## HCHO adsorbed on the (010) surface of ScSi with mixed Sc/Si termination (lattice parameters c < a < b)
rev-vdW-DF2 results
d(C_ads–Sc_surf), shortest: 2.26 angstrom
d(O_ads–Sc_surf), shortest: 1.96 angstrom
d_C–H of the adsorbed species: 1.13 angstrom
d_C–O of the adsorbed species: 1.37 angstrom